monoclinic ordered In0.125Al0.875N (Cm), substitutional Re on the In site (ReIn), chemically ordered alloy
functional: r2SCAN with HSE06 band edges
remark: such peaks were too low in GaN
vertical emission energy for radiative hole capture by the +1 state: 1.75 eV

rhombohedral LaAlO3, substitutional Ge on the La site (GeLa)
functional: r2SCAN with HSE06 band edges
remark: such peaks were too low in GaN; this method missed its lab check on levels
luminescence band maximum for radiative capture of an electron by the defect with charge +1: 1.52 eV